In3BP4 in P-43m, No. 215 was studied in GGA-PBEsol (remark: doubtful), where its harmonic average of the effective mass of holes over crystal directions equals 0.474 m_0.

WMoSe2Te2 in P3m1, No. 156 (+2.25% biaxial strain in the (0001) plane) was studied in PBE+D3(BJ), where its harmonic average of the effective mass of holes over crystal directions equals 0.869 m_0, its E_strained − E_unstrained equals 12.28 meV per atom and its average in-plane stress (tensile positive) equals 3.934 GPa.

TiSiO4 in P63mc, No. 186 (on the lattice of SnSiO4) was studied in r²SCAN (remark: doubtful), where its harmonic average of the effective mass of holes over crystal directions equals 1.958 m_0.

Ga3Al3P5As in Pmm2, No. 25 (-1% uniaxial strain along [100]) was studied in GGA-PBE, where its harmonic average of the effective mass of holes over crystal directions equals 0.275 m_0, its E_strained − E_unstrained equals 0.880 meV per atom and its applied uniaxial stress (σ > 0 for tension) equals -1.272 GPa.

Within GGA-PBE, w-BN in P63mc is found to have a harmonic average of the effective mass of holes over crystal directions of 0.694 m_0.

Within PBEsol+D3(BJ), InGaAlP3 in Cm, No. 8 (at 2 GPa) is found to have a harmonic average of the effective mass of holes over crystal directions of 0.269 m_0.

Within PBEsol+U, ZnTiO3 in Imma, No. 74 is found to have a harmonic average of the effective mass of holes over crystal directions of 1.130 m_0.

Within GGA-PBEsol, Ag3VO4 in C2/c, No. 15 (-2.25% biaxial strain in the (001) plane, other dimensions held) is found to have a harmonic average of the effective mass of holes over crystal directions of 1.035 m_0, an E_strained − E_unstrained of 6.492 meV per atom and an average in-plane stress (tensile positive) of -3.595 GPa.

Within mBJ, chalcopyrite BeSiN2 (-1.6% uniaxial strain along [001]) is found to have a harmonic average of the effective mass of holes over crystal directions of 0.814 m_0.

GeSi2O6 in C2, No. 5 (+1.2% uniaxial strain along [001]) was studied in GLLB-SC (remark: doubtful), where its harmonic average of the effective mass of holes over crystal directions equals 3.588 m_0.

W3MoS4Se4 in Pm, No. 6 (+0.75% uniaxial strain along [010]) was studied in r²SCAN+rVV10, where its harmonic average of the effective mass of holes over crystal directions equals 0.718 m_0.

Ba3SrMo4O16 in P1, No. 1 (+0.75% biaxial strain in the (010) plane) was studied in r²SCAN (remark: doubtful), where its harmonic average of the effective mass of holes over crystal directions equals 3.271 m_0.